Within rev-vdW-DF2, the reaction Ni(tmeda)Cl* + AlH(CH3)2Cl* → NiH(tmeda)Cl* + Al(CH3)2Cl* on Al-terminated Ni2Al3(10-11) (tmeda: tetramethylethylenediamine) (remark: the barrier may be far too high, as the path may not begin at the reactant's lowest pose) is found to have a breaking Al-H bond distance at the TS of 1.79 angstrom, a Ni–H distance in the transition state, forming bond of 2.44 angstrom, an abs(ν_imag) at the TS, rigid slab of 27 cm-1, a net adsorbate charge at the transition state from Bader analysis of -3.12 e and a ZPE correction to the forward barrier of -0.03 eV.